{"compound": "reaction Cu(hfac)(vtms)* → Cu(CF3C(O)CC(CF3)O)(vtms)* + H* on Cu(111)", "system": "hfac: hexafluoroacetylacetonate, vtms: vinyltrimethylsilane, SiC5H12", "method": "optB88-vdW//rev-vdW-DF2", "remark": "this method puts whole depositions too far uphill", "surface reaction energy ΔE, each adsorbate in its own cell [eV]": 0.61}